{"formula": "(111)-oriented SrTiO₃/BaZrO₃ perovskite superlattice", "case": "2 and 2 cation planes in turn, stress-free, space group P1", "xc": "r2SCAN+rVV10", "remark": "not checked against measurements", "effective coordination number (ECN) of barium": 11.8, "largest barium shift from the ideal position [angstrom]": 0.08, "average length of the bonds to titanium [angstrom]": 1.977, "minimum first-shell bond length R_min of Ti [angstrom]": 1.953, "effective coordination number (ECN) of titanium": 6, "largest titanium shift from the ideal position [angstrom]": 0.07}